Calculated properties

Task: estimate the the study of a defect in HSE06 (in r2SCAN+rVV10's lattice) result for a silicon-for-boron substitution (Si_B) in bismuth orthoborate (BiBO₃) (space group P2₁/c).
Answer: acceptor transition level of the defect above the valence band maximum (HSE06) 3.34 eV

Task: estimate the the study of a defect in HSE06 (with r2SCAN+rVV10's lattice and size correction) result for a vanadium-for-scandium substitution in InScTe₃ (space group Cmc2₁).
Answer: acceptor transition level of the defect above the valence band maximum (HSE06) 0.27 eV and HSE06-calculated depth ΔE of the deepest defect level from the closer of Ec and Ev 0.27 eV

Task: estimate the the study of a defect in HSE06 (with r2SCAN's lattice and size correction) result for a phosphorus-for-silicon substitution (P_Si) in CaN₁₀Si₇ (space group Pc).
Answer: acceptor transition level of the defect above the valence band maximum (HSE06) 3.70 eV, HSE06-calculated depth ΔE of the deepest defect level from the closer of Ec and Ev 1.40 eV and dopant donor level below the CBM (HSE06) 1.40 eV

Task: estimate the the study of a defect in HSE06 (with r2SCAN+rVV10's lattice and size correction) result for Pb on Sn's site in ZrSnO3 (space group R-3).
Answer: acceptor transition level of the defect above the valence band maximum (HSE06) 2.49 eV and HSE06-calculated depth ΔE of the deepest defect level from the closer of Ec and Ev 0.49 eV

Task: estimate the the study of a defect in HSE06 (with r2SCAN+rVV10's lattice and size correction) result for a zinc-for-silicon substitution (Zn_Si) in Ag₂CdSSe₃Si (space group Cm).
Answer: acceptor transition level of the defect above the valence band maximum (HSE06) 0.52 eV and HSE06-calculated depth ΔE of the deepest defect level from the closer of Ec and Ev 0.58 eV

Task: estimate the the study of a defect in HSE06 (with r2SCAN+rVV10's lattice and size correction) result for V on Hf's site in 1T-HfS2 (space group P-3m1).
Answer: acceptor transition level of the defect above the valence band maximum (HSE06) 0.43 eV and HSE06-calculated depth ΔE of the deepest defect level from the closer of Ec and Ev 0.43 eV

Q: What does the study of a defect in HSE06 (with r2SCAN's lattice and size correction) give for a silver-for-cadmium substitution (Ag_Cd) in CdMgS₂ (space group P4̄m2)?
A: The acceptor transition level of the defect above the valence band maximum (HSE06) is 0.90 eV and the HSE06-calculated depth ΔE of the deepest defect level from the closer of Ec and Ev is 0.90 eV.

Task: estimate the the study of a defect in HSE06 (in r2SCAN's lattice) result for the carbon interstitial (Cᵢ) in AgPS (space group Pnma).
Answer: acceptor transition level of the defect above the valence band maximum (HSE06) 0.37 eV and HSE06-calculated depth ΔE of the deepest defect level from the closer of Ec and Ev 0.37 eV